formula; symmetry; theory; remark; highest zone-center phonon [cm-1]
Pb5HgSe3Te3; P3m1; MACE-MPA-0 (machine-learned potential); without LO-TO splitting; 151